Calculated properties

ordered Ba0.5Ca0.5TiO3 (space group Amm2), biaxial ε_∥ = +1%, (001) plane; PBE; longest Ba bond length in the first coordination shell 2.959 Å; (001) out-of-plane strain -0.597 %
perovskite BaZrS3 (space group Pnma), -1.5% biaxial strain in the (010) plane; PBE; longest Ba bond length in the first coordination shell 3.437 Å; (010) out-of-plane strain 1.121 %
Ba2OI2 (space group Ibam); PBE; longest Ba bond length in the first coordination shell 2.541 Å
BaSrGa8 (space group C2/m), +1% uniaxial strain along [100]; PBE; longest Ba bond length in the first coordination shell 3.598 Å; mean ε_trans -0.339 %
ordered Ba0.5Sr0.5TiO3 (space group Pm), pressurized to 4 GPa; PBE; longest Ba bond length in the first coordination shell 2.939 Å; relative change in volume ΔV/V_0 -3.292 %
Ba2TiSnO6 (space group Pmm2), biaxial ε_∥ = -1%, (001) plane; PBE; longest Ba bond length in the first coordination shell 2.990 Å; (001) out-of-plane strain 0.918 %
Ba4BiAs (space group Cmcm), biaxial ε_∥ = +0.75%, (100) plane; PBE; longest Ba bond length in the first coordination shell 4.397 Å; (100) out-of-plane strain -0.382 %
barium zirconium oxide (BaZrO3) (space group I4/mcm), uniaxially strained by -0.5% along [001]; PBEsol (remark: doubtful); longest Ba bond length in the first coordination shell 3.047 Å
BaCoSO (space group Cmcm), biaxial ε_∥ = +2%, (100) plane; PBE; longest Ba bond length in the first coordination shell 3.318 Å; (100) out-of-plane strain -1.250 %
BaSi (space group Cmcm), +3% biaxial strain in the (001) plane; PBEsol; longest Ba bond length in the first coordination shell 4.271 Å; (001) out-of-plane strain -1.149 %
ordered Ba0.5Sr0.5ZrO3 (space group Imm2), biaxial ε_∥ = -3%, (010) plane; PBEsol; longest Ba bond length in the first coordination shell 3.109 Å; (010) out-of-plane strain 1.968 %
CsBaSb4 (space group Pm), biaxial ε_∥ = +0.5%, (100) plane; PBE; longest Ba bond length in the first coordination shell 4.338 Å; (100) out-of-plane strain -0.393 %